DFT results

formula  symmetry  system  theory  remark  net magnetization [μB/atom]
Br₃La₃Mn  Pm3̄m  FM ordering  GGA-PBE  doubtful  0.17
As₁₂Co₂Ti  C2/c  -  GGA-PBE  -  0.00
IrNi2Cu  Cmcm  -  optB88-vdW  -  0.13
FeLaTe₃  Pm3̄m  -  AM05  -  0.58